PBEsol+SOC run on Ag1 Ir1 Ti4 (#123), at 2 GPa finished: electronic DOS in a window of about ±0.2 eV centered on the Fermi energy = 0.543 states/eV per atom